DFT results

Calculations on K2TlPaTe4 in I-42m with HSE yield a calculated bandgap energy of 1.30 eV.
With r²SCAN, we obtain for LiAl2SbO6 in Pmn21 a calculated bandgap energy of 4.35 eV.
Calculations on Th2SbON in I-4m2 with HSE yield a calculated bandgap energy of 0.99 eV.
Calculations on ferroelectric tin thiohypodiphosphate with DD-r2SCANH with spin-orbit coupling yield a calculated bandgap energy of 2.80 eV.
With r²SCAN, we obtain for Ba2CuNbO6 in I4/mmm (no spin) a calculated bandgap energy of 0.00 eV.
With an optimally tuned hybrid with spin-orbit coupling, we obtain for Pb2SnF6 in Cm a calculated bandgap energy of 5.49 eV.
With HSE, we obtain for Ra2LaPaO6 in R-3 a calculated bandgap energy of 5.26 eV.
With HSE, we obtain for SrCd2I6 in P-3m1 a calculated bandgap energy of 3.27 eV.
Calculations on LiScS2 in I41/amd with an optimally tuned hybrid yield a calculated bandgap energy of 2.72 eV.
With r²SCAN, we obtain for Mn2Ge in P63/mmc a calculated bandgap energy of 0.00 eV.
With r2SCAN+rVV10, we obtain for HfZr2Te3S2 in R-3m (no spin) a calculated bandgap energy of 0.00 eV.
Calculations on TlYF6 in Amm2 with HSE yield a calculated bandgap energy of 4.49 eV.
With HSEsol, we obtain for TlCu4S3 in P4/mmm a calculated bandgap energy of 0.00 eV.
With HSE, we obtain for RbAc2AsS2 in P-3m1 a calculated bandgap energy of 1.85 eV.
With HSE, we obtain for La2SnTe3 in P42/nmc a calculated bandgap energy of 0.39 eV.
Calculations on scandium chromite in Pnma with GGA-PBE yield a calculated bandgap energy of 1.37 eV.
Calculations on Cu2MgMn3O8 in R-3m with GGA-PBE yield a calculated bandgap energy of 0.21 eV.
Calculations on AgBiS2 in R-3m with r²SCAN yield a calculated bandgap energy of 0.78 eV. Experiment gives AgBiS2 (cubic distorted rocksalt, Fm-3m) an optical gap of 0.9 eV (bulk).
With PBE0, we obtain for cesium platinide in P63/mmc a calculated bandgap energy of 3.20 eV.
With HSE, we obtain for BaSrThO4 in Cmc21 a calculated bandgap energy of 4.31 eV.
Calculations on Ag3InCl6 in P-31c with HSE yield a calculated bandgap energy of 3.11 eV.
Calculations on LiAgO2 in P21/m with HSE yield a calculated bandgap energy of 2.07 eV.
With DD-r2SCANH, we obtain for CAS2 in P-3c1 a calculated bandgap energy of 9.07 eV.
Calculations on CaSb2F12 in R-3 with DD-r2SCANH with spin-orbit coupling yield a calculated bandgap energy of 11.32 eV.